Computed values

RhNi4Cu4(100) slab (space group I4/mmm), 7.6 Å slab by WC (remark: doubtful: it includes the strain energy of another functional's geometry) => surface energy 2.54 J/m²